{"compound": "magnesium orthosilicate", "space_group": "I-42d", "method": "r2SCAN", "formation energy [eV per atom]": -3.0, "experiment": "Mg2SiO4 (forsterite, Pnma): formation enthalpy -2176.9 kJ/mol (298 K)"}
{"compound": "O6Pb2SnTi", "space_group": "P4mm", "method": "mBEEF", "formation energy [eV per atom]": -2.0}
{"compound": "HfZn3", "space_group": "Pm-3m", "method": "SOGGA", "formation energy [eV per atom]": -0.2}
{"compound": "MgSTe3Zn3", "space_group": "R3m", "method": "r2SCAN+D3(BJ)-ATM", "formation energy [eV per atom]": -0.7}
{"compound": "delta-Al3Ni2", "method": "SCAN", "formation energy [eV per atom]": -0.7, "experiment": "formation enthalpy -67.5 kcal/mol (298 K)"}
{"compound": "ScMoV4", "space_group": "F-43m", "method": "r2SCAN", "formation energy [eV per atom]": 0.1}
{"compound": "AlLu2Ni2", "space_group": "Immm", "method": "optB88-vdW", "remark": "doubtful: it includes the strain energy of another functional's geometry", "formation energy [eV per atom]": -0.6}
{"compound": "CuInZnZr", "space_group": "F-43m", "method": "HSE06", "formation energy [eV per atom]": -0.2}
{"compound": "Al3IrMg2", "space_group": "P6_3/mmc", "method": "HSE06", "remark": "doubtful: it includes the strain energy of another functional's geometry", "formation energy [eV per atom]": -0.5}
{"compound": "Cu3RhSc2Si4", "space_group": "C222", "method": "HSE06", "formation energy [eV per atom]": -0.7}
{"compound": "L12 PdCu3", "space_group": "Pm-3m", "method": "optB88-vdW", "formation energy [eV per atom]": -0.1}
{"compound": "HgMgPbSnTe4", "space_group": "P2/m", "method": "optB88-vdW", "remark": "doubtful: it includes the strain energy of another functional's geometry", "formation energy [eV per atom]": -0.4}